Calculated properties

Crystal & Space group & Functional & Average volume per atom [Å³ per atom] \\
\hline
CuNb2Br2F12 & P-1 & rev-vdW-DF2 & 16.4 \\